DFT-HSE06 gives substitutional antimony on the aluminum site (SbAl) in cubic aluminum arsenide a distance from the Sb atom to its nearest neighbour, As (charge +2) of 2.59 Å, a displacement of the Sb atom from the lattice site (charge +2) of 0.05 Å, a distance from the Sb atom to its nearest neighbour, As (charge +1) of 2.64 Å, a displacement of the Sb atom from the lattice site (charge +1) of 0.06 Å, a distance from the Sb atom to its nearest neighbour, As (charge 0) of 2.66 Å and a displacement of the Sb atom from the lattice site (charge 0) of 0.49 Å.
DFT-HSE06 predicts that substitutional antimony on the aluminum site (SbAl) in cubic In3AlAs4 (P-43m) (alloy with an ordered atomic arrangement) has a distance from the Sb atom to its nearest neighbour, As (charge +2) of 2.62 Å and a displacement of the Sb atom from the lattice site (charge +2) of 0.00 Å.